First-principles data

With DFT (PBEsol), we obtain for Sc6Hf21C25 (R-3m, No. 166) a density of 10.81 g/cm^3, an energy relative to competing phases of 63 meV/atom and a total density of states (TDOS) at E_F of 0.22 per eV per atom. With r2SCAN+rVV10, we obtain for Rb2Mo3Tc3Sb3Se3 (P-6) a density of 6.32 g/cm^3, an energy relative to competing phases of 82 meV/atom and an atomisation energy per atom of 4.46 eV atom⁻¹. With DFT (r2SCAN), we obtain for CaTe2O7 (P212121) a density of 4.82 g/cm^3, an energy relative to competing phases of 75 meV/atom and an atomisation energy per atom of 4.13 eV atom⁻¹. With DFT (r2SCAN), we obtain for MgSn(BO3)2 (R-3) a density of 4.51 g/cm^3, an energy relative to competing phases of -22 meV/atom and an atomisation energy per atom of 5.95 eV atom⁻¹. With r2SCAN+rVV10, we obtain for Cs2Ca2SbAs (Pmma, No. 51) a density of 3.80 g/cm^3, an energy relative to competing phases of 5 meV/atom and an atomisation energy per atom of 3.02 eV atom⁻¹. Calculations on Ca4MgS5 (I4/m, No. 87) with DFT (r2SCAN) yield a density of 2.60 g/cm^3, an energy relative to competing phases of 31 meV/atom and an atomisation energy per atom of 4.75 eV atom⁻¹. Calculations on InAsO3 (R-3, No. 148) with r2SCAN+rVV10 yield a density of 5.30 g/cm^3 and an atomisation energy per atom of 4.39 eV atom⁻¹. Calculations on TaWSi4 (P4/mmm, No. 123) with DFT (r2SCAN) yield a density of 9.48 g/cm^3, an energy relative to competing phases of 39 meV/atom, an atomisation energy per atom of 6.11 eV atom⁻¹ and a total density of states (TDOS) at E_F of 0.18 per eV per atom. Calculations on Mg3ZnIn8S16 (P2/m, No. 10) with r2SCAN+rVV10 yield a density of 4.26 g/cm^3, an energy relative to competing phases of 19 meV/atom and an atomisation energy per atom of 3.75 eV atom⁻¹. With r2SCAN+rVV10, we obtain for Cs2MgTe2 (Ibam, No. 72) a density of 4.10 g/cm^3, an energy relative to competing phases of -32 meV/atom and an atomisation energy per atom of 2.97 eV atom⁻¹. With DFT (r2SCAN), we obtain for Be4BCl3F8 (Amm2, No. 38) a density of 1.89 g/cm^3, an energy relative to competing phases of 24 meV/atom and an atomisation energy per atom of 4.90 eV atom⁻¹. Calculations on LuHfN2 (R-3m) with DFT (PBEsol) yield a density of 13.14 g/cm^3, an energy relative to competing phases of -18 meV/atom and a total density of states (TDOS) at E_F of 0.21 per eV per atom. Calculations on K4IrO5 (I4, No. 79) with DFT (r2SCAN) yield a density of 4.09 g/cm^3, an energy relative to competing phases of 22 meV/atom and an atomisation energy per atom of 3.82 eV atom⁻¹. Calculations on CaNiGa (P63/mmc) with DFT (r2SCAN) yield a density of 4.66 g/cm^3, an atomisation energy per atom of 3.56 eV atom⁻¹ and a total density of states (TDOS) at E_F of 0.657 per eV per atom. With DFT (r2SCAN), we obtain for Sc6Ta3C8Br (P-3m1, No. 164) a density of 7.05 g/cm^3, an energy relative to competing phases of 143 meV/atom, an atomisation energy per atom of 6.89 eV atom⁻¹ and a total density of states (TDOS) at E_F of 0.56 per eV per atom. With DFT (r2SCAN), we obtain for Mn2FeAl4Si2 (I4/mmm, No. 139) a density of 5.03 g/cm^3, an energy relative to competing phases of 3 meV/atom and an atomisation energy per atom of 4.17 eV atom⁻¹.